Calculated properties

Q: What does RPBE on rescaled r²SCAN geometries give for a pair of substitutional Al and P atoms on the Cu sublattice of cubic copper [Fm-3m, #225] (108-atom host supercell) (remark: the same calculation in r2SCAN missed its lab check on indium's pairs in Cu and Ag; may not be converged with the k-mesh)?
A: The binding energy (of the most stable configuration found, positive if they attract) is 0.013 eV.